Computed values

Formula, Symmetry, Theory, Remark, Bulk modulus [GPa]
CaNbP2, R-3m, DFT (PBEsol), -, 103
Li2GeSeTe, P21/m, DFT (PBEsol), -, 25
Mn2CdSi, P4/mmm, hybrid DFT (HSE06), doubtful, 61
RbNaZn2As2, P-3m1, DFT (PBEsol), -, 36